## clean TiN(100), tricarbonyl(trimethylenemethane)ruthenium adsorbed on a full inhibitor layer of phenylphosphonic acid (bound by PhPO3H2 → PC6H6O3* + ½ H2; 4.5 per nm²), cell footprint 1.78 nm²
rev-vdW-DF2//r²SCAN+rVV10 results
remark: not checked against measurements; its electronic state is in doubt
molecular adsorption energy, E(surface + molecule) − E(surface) − E(molecule): -0.34 eV

## clean Cu(111) surface, tricarbonyl(1,3-cyclohexadiene)ruthenium adsorbed on a full inhibitor layer of 3-hexyne (bound by hexyne → C6H9* + ½ H2; 2.7 per nm²), cell footprint 1.48 nm²
r²SCAN+rVV10 results
remark: not checked against measurements
molecular adsorption energy, E(surface + molecule) − E(surface) − E(molecule): -0.53 eV

## amorphous MoO$_3$ with 4.1 OH/nm² (model of the native oxide on Mo), tricarbonyl(trimethylenemethane)ruthenium adsorbed on a full inhibitor layer of butylphosphonic acid (bound by BuPO3H2 + OH* → PC4H10O3* + H2O; 3.4 per nm²), less one molecule per cell,, cell footprint 1.46 nm²
rev-vdW-DF2//r²SCAN+rVV10 results
remark: not checked against measurements; a structure isn't fully relaxed; one patch of a glass that a learned potential made; the reference layer relaxed to a lower form
molecular adsorption energy, E(surface + molecule) − E(surface) − E(molecule): -0.55 eV

## amorphous HfO$_2$ with 6.7 OH/nm², H2O adsorbed on a full inhibitor layer of pivalic acid (bound by tBuCOOH + OH* → C5H9O2* + H2O; 3.3 per nm²), cell footprint 1.19 nm²
rev-vdW-DF2//r²SCAN+rVV10 results
remark: r2SCAN+rVV10 missed its lab check on layers' densities and losses; includes a rearrangement of the surface; one patch of a glass that a learned potential made
molecular adsorption energy, E(surface + molecule) − E(surface) − E(molecule): -0.80 eV